Calculated properties

## cubic mercury telluride [F4̄3m], uniaxial [001] strain of +0.8%
PBE0 results
computed band gap Eg: 0.00 eV
experiment: unstrained HgTe (F-43m): band gap 0.0 eV (300 K)